Calculated properties

GaN, Sn substitutional on Ga complexed with a Ca substitutional on Ga, charge +1, spin 1/2, about C1 symmetry, nucleus: Sn with 4 N at 2.00 to 2.05 Å, part of the defect, 4.9 Å from the atom with the most spin by PBEsol on HSE06 geometries → spin-up minus spin-down electron count in the atom's Voronoi cell 0.000 electrons
rutile SnO₂, Y substitutional on Sn, charge +1, spin 1, about C2v symmetry, nucleus: Sn with 6 O at 2.04 to 2.09 Å, 3.66 Å from the atom with the most spin, mean of 4 alike by r2SCAN on HSE06 geometries → spin-up minus spin-down electron count in the atom's Voronoi cell -0.001 electrons
monoclinic HfO2 (P21/c), Sn on Hf's site next to interstitial N, charge 0, spin 1/2, about C1 symmetry, nucleus: Sn with 5 O at 2.02 to 2.14 Å and 1 N at 2.09 Å, part of the defect, 2.09 Å from the atom with the most spin by r2SCAN on HSE06 geometries → spin-up minus spin-down electron count in the atom's Voronoi cell -0.003 electrons
zinc-blende InP (F-43m), vacancy of P next to interstitial H, charge +1, spin 1/2, about Cs symmetry, nucleus: P with 4 In at 2.55 to 2.56 Å, 6.46 Å from the atom with the most spin, mean of 2 alike by DD-PBE0 on HSE06 geometries (remark: this charge is never the stable one) → spin-up minus spin-down electron count in the atom's Voronoi cell 0.017 electrons
GaAs, Cr substitutional on Ga, charge -1, spin 2, about Cs symmetry, nucleus: Ga with 4 As at 2.43 to 2.47 Å, 3.99 Å from the atom with the most spin, mean of 2 alike by r2SCAN on HSE06 geometries → spin-up minus spin-down electron count in the atom's Voronoi cell 0.019 electrons
ZnO, N substitutional on O complexed with an Ag substitutional on Zn, charge -1, spin 1/2, about C3v symmetry, nucleus: Ag with 1 N at 2.14 Å and 3 O at 2.25 to 2.26 Å, part of the defect, 2.14 Å from the atom with the most spin by DD-PBE0 on HSE06 geometries → spin-up minus spin-down electron count in the atom's Voronoi cell 0.239 electrons
AlN, Ni substitutional on Al, charge 0, spin 3/2, about C3v symmetry, nucleus: Ni with 4 N at 1.93 to 1.95 Å, part of the defect and with the most spin by DFT-HSE06 → spin-up minus spin-down electron count in the atom's Voronoi cell 1.978 electrons, spin-up minus spin-down s occupation in the atom's PAW sphere -0.001 electrons, local p-channel spin population (PAW-sphere projection) 0.055 electrons, d-orbital spin population in the atom's PAW sphere 1.840 electrons
GaP, vacancy on the P sublattice complexed with a Mg substitutional on Ga, charge -3, spin 1/2, about Cs symmetry, nucleus: P with 4 Ga at 2.33 to 2.43 Å, 2.43 Å from the atom with the most spin, mean of 2 alike by r2SCAN on HSE06 geometries → spin-up minus spin-down electron count in the atom's Voronoi cell 0.029 electrons
hexagonal La₂O₃ (P-3m1, No. 164), vacancy on the O sublattice complexed with a F substitutional on O, charge -3, spin 1, on the O site with 6 La at a mean 2.73 Å and the O site with 4 La at a mean 2.39 Å, about C1 symmetry, nucleus: La with 5 O at 2.35 to 3.01 Å and 1 F at 2.91 Å, with the most spin by DFT-HSE06 (remark: the ground state is unsure) → spin-up minus spin-down electron count in the atom's Voronoi cell 0.360 electrons, spin-up minus spin-down s occupation in the atom's PAW sphere 0.004 electrons, local p-channel spin population (PAW-sphere projection) 0.014 electrons, d-orbital spin population in the atom's PAW sphere 0.125 electrons, atomic f spin population ρf (PAW sphere) 0.020 electrons
4H-SiC, Ga substitutional on Si complexed with a Cl substitutional on C, 4H polytype, charge -1, spin 1/2, on the hexagonal site of C and the hexagonal site of Si, about C1 symmetry, nucleus: C with 4 Si at 1.83 to 1.89 Å, 1.83 Å from the atom with the most spin by r2SCAN on HSE06 geometries → spin-up minus spin-down electron count in the atom's Voronoi cell 0.033 electrons
antiferrodistortive SrTiO₃, Co substitutional on Ti, charge -2, spin 3/2, about Ci symmetry, nucleus: Ti with 6 O at 1.81 to 2.05 Å, 3.86 Å from the atom with the most spin, mean of 4 alike by DD-PBE0 on HSE06 geometries (remark: some of the distortion may be the host's own) → spin-up minus spin-down electron count in the atom's Voronoi cell 0.009 electrons
Si, substitutional Se dopant complexed with a substitutional Au dopant, charge +1, spin 1, about C3v symmetry, nucleus: Si with 4 Si at 2.35 to 2.36 Å, 5.92 Å from the atom with the most spin, mean of 6 alike by DFT-HSE06 (remark: the ground state is unsure) → spin-up minus spin-down electron count in the atom's Voronoi cell 0.034 electrons, spin-up minus spin-down s occupation in the atom's PAW sphere 0.003 electrons, local p-channel spin population (PAW-sphere projection) 0.014 electrons, d-orbital spin population in the atom's PAW sphere 0.001 electrons
ordered Hf₀.₅Zr₀.₅O₂ (Pc, No. 7), Pt substitutional on Hf, polar orthorhombic phase, Hf and Zr in alternate (001) planes, charge -1, spin 1/2, about C1 symmetry, nucleus: Pt with 5 O at 2.02 to 2.20 Å, part of the defect and with the most spin by DD-PBE0 on HSE06 geometries → spin-up minus spin-down electron count in the atom's Voronoi cell 0.655 electrons
h-BN (P6₃/mmc, No. 194), Si substitutional on B complexed with a B-on-N antisite defect, at the measured lattice, charge 0, spin 1/2, about Cs symmetry, nucleus: Si with 2 N at 1.66 Å and 1 B at 1.76 Å, part of the defect, 1.76 Å from the atom with the most spin by DFT-HSE06 → spin-up minus spin-down electron count in the atom's Voronoi cell 0.119 electrons, spin-up minus spin-down s occupation in the atom's PAW sphere 0.002 electrons, local p-channel spin population (PAW-sphere projection) 0.047 electrons, d-orbital spin population in the atom's PAW sphere 0.010 electrons
Ge, interstitial Mn atom, at the measured lattice, charge +1, spin 2, about C3v symmetry, nucleus: Ge with 4 Ge at 2.43 to 2.44 Å, 5.02 Å from the atom with the most spin, mean of 3 alike by PBEsol on HSE06 geometries → spin-up minus spin-down electron count in the atom's Voronoi cell 0.019 electrons
zinc blende Si₀.₅Ge₀.₅ (F-43m, No. 216), Cd substitutional on Si, an ordered alloy, charge -1, spin 1/2, about Cs symmetry, nucleus: Ge with 3 Si at 2.36 to 2.39 Å and 1 Cd at 2.52 Å, 4.14 Å from the atom with the most spin, mean of 2 alike by r2SCAN on HSE06 geometries (remark: sensitive to the k-mesh) → spin-up minus spin-down electron count in the atom's Voronoi cell 0.034 electrons
rutile TiO₂ (P4₂/mnm, No. 136), Cr substitutional on Ti, charge -1, spin 3/2, about D2h symmetry, nucleus: Ti with 6 O at 1.89 to 2.00 Å, 2.91 Å from the atom with the most spin, mean of 2 alike by DD-PBE0 on HSE06 geometries → spin-up minus spin-down electron count in the atom's Voronoi cell 0.012 electrons
α-quartz SiO2 (P3221), Ge on Si's site next to Sn on Si's site, charge -1, spin 1/2, about C1 symmetry, nucleus: Si with 4 O at 1.58 to 1.63 Å, 3.34 Å from the atom with the most spin by DFT-HSE06 (remark: a lower, rearranged state exists) → spin-up minus spin-down electron count in the atom's Voronoi cell 0.003 electrons, spin-up minus spin-down s occupation in the atom's PAW sphere 0.001 electrons, local p-channel spin population (PAW-sphere projection) 0.002 electrons
zircon-type HfSiO₄, Mn substitutional on Hf, charge +1, spin 2, about Cs symmetry, nucleus: Si with 4 O at 1.57 to 1.66 Å, 3.52 Å from the atom with the most spin by PBEsol on HSE06 geometries (remark: the ground state is unsure) → spin-up minus spin-down electron count in the atom's Voronoi cell -0.010 electrons
alpha-Al₂O₃, Ta substitutional on Al, charge -3, spin 1/2, about C1 symmetry, nucleus: Ta with 6 O at 2.10 to 2.24 Å, part of the defect and with the most spin by r2SCAN on HSE06 geometries (remark: this charge is never the stable one) → spin-up minus spin-down electron count in the atom's Voronoi cell 0.650 electrons
alpha-quartz GeO2 (P3121), Hf on Ge's site next to N on O's site, charge +1, spin 1, about C1 symmetry, nucleus: Hf with 4 O at 1.90 to 2.27 Å and 1 N at 2.35 Å, part of the defect, 2.35 Å from the atom with the most spin by DD-PBE0 on HSE06 geometries → spin-up minus spin-down electron count in the atom's Voronoi cell -0.017 electrons
cubic diamond (C), substitutional Sn dopant complexed with a substitutional B dopant, charge 0, spin 1/2, about C3v symmetry, nucleus: C with 1 B at 1.54 Å, 3 C at 1.54 to 1.55 Å and 1 Sn at 2.56 Å, 1.54 Å from the atom with the most spin, mean of 3 alike by r2SCAN on HSE06 geometries → spin-up minus spin-down electron count in the atom's Voronoi cell 0.026 electrons
Si2N2O (Cmc21), vanadium (V, which isn't a vacancy) on Si's site, charge -2, spin 3/2, about C1 symmetry, nucleus: Si with 1 O at 1.64 Å and 3 N at 1.65 to 1.76 Å, 3.28 Å from the atom with the most spin by DFT-HSE06 → spin-up minus spin-down electron count in the atom's Voronoi cell 0.012 electrons, spin-up minus spin-down s occupation in the atom's PAW sphere 0.005 electrons, local p-channel spin population (PAW-sphere projection) 0.005 electrons, d-orbital spin population in the atom's PAW sphere 0.002 electrons
baddeleyite (ZrO₂), vacancy on the O sublattice complexed with a Nb substitutional on Zr, charge +2, spin 1/2, on the O site with 3 Zr at a mean 2.09 Å, about C1 symmetry, nucleus: Zr with 6 O at 2.04 to 2.24 Å, 3.57 Å from the atom with the most spin by PBEsol on HSE06 geometries → spin-up minus spin-down electron count in the atom's Voronoi cell 0.077 electrons